First-principles data

| Crystal | Space group | Theory | Remark | B0 [GPa] |
|---|---|---|---|---|
| NbMn4In | No. 216 | MACE-MPA-0 (machine-learned potential) | - | 168 |
| HfGe | No. 225 | DFT-PBEsol | - | 127 |
| Ca2MgB2O6 | No. 12 | PET-OMat-S (machine-learned potential) | doubtful: the cell is unstable against strain in DFT | 108 |
| CaCo2SiGe | No. 107 | DFT-HSE06 | - | 111 |
| MoIrZn | No. 99 | PET-OMAD-S (machine-learned potential) | - | 201 |
| Al2BiSbO8 | No. 65 | PET-OMAD-S (machine-learned potential) | - | 193 |
| Ir2ZnGe | No. 225 | DFT-PBEsol | - | 244 |
| Ba2MgSe2Cl2 | I4/mmm | PET-OMAD-S (machine-learned potential) | - | 36 |
| CaHgF4 | No. 123 | BLYP | - | 95 |
| LaTi2Si2C | No. 123 | PET-OMAD-S (machine-learned potential) | - | 122 |
| CsLiCdS2 | No. 156 | PET-MAD-S 1.6 (machine-learned potential) | - | 35 |
| ordered Ga0.8Al0.2Sb | No. 44 | DFT-PBEsol | - | 52 |